DFT results

CuMo₂Ti₃ (P4/mmm, tetragonal) by r²SCAN → lattice constant a 3.176 Å, lattice constant c 9.114 Å, density 7.209 g/cm³, mean distance to the nearest neighbour 2.685 Å
LaCoZn3 (Pm-3m), at 10 GPa by r²SCAN → lattice constant a 4.440 Å, density 7.475 g/cm³, mean distance to the nearest neighbour 2.404 Å, shortest distance from Zn to its first shell of neighbours 2.220 Å, longest distance from Zn to its first shell of neighbours 2.220 Å, change in volume -9.390 %